Calculated properties

When W2MnB2 (P4/mbm) is calculated with DFT-r2SCAN, the 400–700 nm absorption cross section per volume of a sphere in water in the small-particle limit is 13 μm²/μm³ and the 700–1350 nm absorption cross section per volume of a sphere in water in the small-particle limit is 4.0 μm²/μm³.

We ran DFT-HSE06 on BaPd4F12 (Im-3m) and found that its largest absolute integrated magnetization in any Pd atomic sphere is 0.98 Bohr magnetons.

We ran DFT-r2SCAN on La2ScAu4Al3 (P-4m2) and found that its (ρλ)_max (worst transport axis) is 41.0 ×10⁻¹⁶ Ω m².

We ran DFT-r2SCAN on Cs2Rb2RhO4 (C2/m) and found that its E(VB) − E(VB−1) in the spin channel of the valence-band maximum is 0.15 eV.

We ran DFT-r2SCAN on Zr4Ga5Al (P4/m) and found that its (ρλ)_max (worst transport axis) is 21.0 ×10⁻¹⁶ Ω m².

When AcMg6In2 (P4/mmm) is calculated with DFT-r2SCAN, the n(Ac 6d) per atom summed over filled states is 2.4, the barycentre of the filled part of the Ac 6d band referenced to the Fermi energy is -1.97 eV, the n(Ac 5f) per atom summed over filled states is 0.4, the barycentre of the filled part of the Ac 5f band referenced to the Fermi energy is -2.25 eV, the n(In 5s) per atom summed over filled states is 1.3 and the barycentre of the filled part of the In 5s band referenced to the Fermi energy is -5.80 eV.

We ran r2SCAN+rVV10 on K2Th2PuTe6 (C2/m) and found that its DOS at the Fermi level (SOC included) is 0.56 per eV per atom.

When Ca3Rh2Si4 (C2/m) is calculated with DFT-r2SCAN, the n(Rh 4d) per atom summed over filled states is 8.5, the barycentre of the filled part of the Rh 4d band referenced to the Fermi energy is -3.23 eV, the n(Si 3p) per atom summed over filled states is 3.2 and the barycentre of the filled part of the Si 3p band referenced to the Fermi energy is -3.05 eV.

When Ti2AuC (Cmcm) is calculated with DFT-r2SCAN, the 400–700 nm absorption cross section per volume of a sphere in water in the small-particle limit is 15 μm²/μm³ and the 700–1350 nm absorption cross section per volume of a sphere in water in the small-particle limit is 5.4 μm²/μm³.

We ran DFT-r2SCAN on NiZnSn (P4/nmm) and found that its ε″ (interband, 3 eV) is 22 and its ε″ (interband, 5 eV) is 8.1.

We ran DFT-r2SCAN on Ti3C (Immm) and found that its 400–700 nm absorption cross section per volume of a sphere in water in the small-particle limit is 15 μm²/μm³ and its 700–1350 nm absorption cross section per volume of a sphere in water in the small-particle limit is 5.9 μm²/μm³.

We ran r2SCAN+U on Fe3OF7 (Cc) and found that its formation energy is -2.3 eV per atom.